Computed values

Calculations on hexagonal WC (tungsten carbide) [P-6m2, no. 187] (WC-type structure, in uniaxial strain normal to (11-20), lateral lattice held) with DFT (r2SCAN) yield an in-plane normal stress (along [0001], at the highest stress, positive in tension) of 20.0 GPa, an in-plane normal stress (perpendicular to [0001] in the plane, at the highest stress, positive in tension) of 35.1 GPa, a shortest W-C distance (among the unstrained crystal's neighbours, at the highest stress) of 2.18 Å and a longest W-C distance (among the unstrained crystal's neighbours, at the highest stress) of 2.49 Å.